β-Si₃N₄ (0001) surface without adsorbates, C atom (in C5MoO5; bonded to O and Mo, and to N of the surface; C-O 1.27 Å, C-Mo 2.06 Å, C-surface N 1.44 Å) of reacted Mo(CO)6 (split into C5MoO5 (on N and Si) and CO (on N and Si)), surface coverage 0.67 nm⁻²
functional: r2SCAN on r2SCAN+rVV10 geometries
remark: the surface is metastable, as it has a lower form; other products may be lower; less sure, as electrons probably drifted into a level that the hole pulls down
net Bader charge of the core-ionized carbon atom, core-hole charge included: 0.11 e
screening electrons gained by the adsorbate with the core hole (Bader count, which overstates charge transfer): 0.81

fluorinated monoclinic HfO2(001), with 7.6 bridging F per nm², C atom (in C5HF6O2; bonded to 3 F and C; C-F 1.32 to 1.39 Å, C-C 1.55 Å) of reacted hexafluoroacetylacetone (enol) (split into C5HF6O2 (on Hf) and H (on O)), coverage 0.95 per nm²
functional: r2SCAN on r2SCAN+rVV10 geometries
remark: one of several forms of this termination; the surface is metastable, as it has a lower form; other products may be lower; less sure, as electrons probably drifted into a level that the hole pulls down
net Bader charge of the core-ionized carbon atom, core-hole charge included: 0.91 e
screening electrons gained by the adsorbate with the core hole (Bader count, which overstates charge transfer): 0.13